First-principles data

InGaZnO₄ (amorphous, low density, 5.24 g/cm³), 24 In atoms, defect-free, quenched sample 6 | r2SCAN (remark: not checked against measurements; a learned potential made the glass) | standard deviation over atoms of the initial-state In 1s shift: 0.27 eV | lowest initial-state In 1s binding-energy shift (relative to their mean): -0.58 eV | highest initial-state In 1s binding-energy shift (relative to their mean): 0.50 eV